r2SCAN+rVV10 gives Bi9Sn8Te9 (C2/m) a cell volume per atom of 33.1 Å³ per atom. DFT-r2SCAN predicts that Cs5Rb10Cu15SbO4(AsO4)9 (Cm) has a cell volume per atom of 18.3 Å³ per atom. r2SCAN+rVV10 predicts that Hf15Ti4C16As4 (P-3m1) has a cell volume per atom of 13.1 Å³ per atom. r2SCANh predicts that Cd16Ge15RuN32 (P1) has a cell volume per atom of 13.1 Å³ per atom.